Simulation summary

## missing arsenic atom near the interface of Al₀.₂₅Ga₀.₇₅As coherently grown on GaAs(001), 9.2 Å inside the GaAs layer from interface no. 1, 4-fold Ga coordination
HSE06 results
remark: one site in one model; this method missed its lab check
a_iso (69Ga, atom with the most spin, q = +2): 211.3 MHz

## dangling bond on a Ga atom bonded to three N, with Cl added, near the interface of SiO₂ on the polar orientations of Al₀.₂₅Ga₀.₇₅N, interface 1: metal-face Al₀.₂₅Ga₀.₇₅N(0001)/SiO₂, 0.6 Å into Al₀.₂₅Ga₀.₇₅N
HSE06 results
remark: one site in one model; the passivant also bonds to other atoms; this method missed its lab check
a_iso (69Ga, atom with the most spin, q = -1): 4542.8 MHz

## an N vacancy with added 2 H near the interface of Al2O3 on GaN(0001), 4.1 Å into the GaN from interface 1, the Ga face, (0001), of GaN against Al2O3
HSE06 results
remark: one site in one model; this method missed its lab check
a_iso (69Ga, atom with the most spin, q = 0): 926.4 MHz

## interstitial hydrogen close to the interface between pseudomorphic Al₀.₅Ga₀.₅N and GaN(0001), 6.3 Å deep on the Al₀.₅Ga₀.₅N side of interface 1 with Ga-polar (0001) GaN, q = +1: 1 Ga + 1 N neighbours, q = -1: 1 Al + 2 Ga neighbours
HSE06 results
remark: one site in one model; the H stays a proton, with its electrons on the stack's own atoms; this method missed its lab check
a_iso (69Ga, atom with the most spin, q = 0): 2144.6 MHz

## vacancy on an As site with F incorporated, near the interface of Al₂O₃ on In₀.₅Ga₀.₅As(001) with As termination, 1.1 Å deep in In₀.₅Ga₀.₅As, interface 1, top As-terminated In₀.₅Ga₀.₅As(001)/Al₂O₃ interface
HSE06 results
remark: one site in one model; this method missed its lab check
a_iso (69Ga, atom with the most spin, q = +1): 1635.7 MHz

## As vacancy near the Al₂O₃/Ga-terminated GaAs(001) interface, d = 4.7 Å from interface 1 on the GaAs side, upper GaAs (001) face with cation termination contacting Al₂O₃, 4×Ga coordination
HSE06 results
remark: one site in one model; this method missed its lab check
a_iso (69Ga, atom with the most spin, q = 0): 2050.0 MHz

## an N vacancy near the interface of HfO2 on GaN(0001), 1.5 Å into the GaN from interface 1, the Ga face, (0001), of GaN against HfO2, at a site bonded to 4 Ga
HSE06 results
remark: one site in one model; this method missed its lab check
a_iso (69Ga, atom with the most spin, q = 0): 884.3 MHz